First-principles data

r2SCAN run on baddeleyite (ZrO2), pair made of substitutional F on the O site and H at an interstitial site (F_O–H_i), charge 0, on the O site with 3 Zr at 2.05 to 2.16 Å finished: Bader charge of one Zr atom 1.8 Å from the defect center = 2.60 e, Bader charge of one O atom 2.4 Å from the defect center = -1.36 e, Bader charge of one Zr atom 2.5 Å from the defect center = 2.66 e, Bader charge of one O atom 2.5 Å from the defect center = -1.29 e, Bader charge of one Zr atom 2.6 Å from the defect center = 2.67 e, Bader charge of one O atom 2.7 Å from the defect center = -1.30 e